First-principles data

1. B4 OZn, zinc vacancy defect, charge -1, spin 1/2, about Cs symmetry, nucleus: Zn with 4 O at 1.96 to 1.99 Å, 3.55 Å from the atom with the most spin, mean of 2 alike: r2SCAN on HSE06 geometries ⁶⁷Zn electric quadrupole coupling e²qQ/h 3.26 MHz, spin-up minus spin-down electron count in the atom's Voronoi cell 0.000 electrons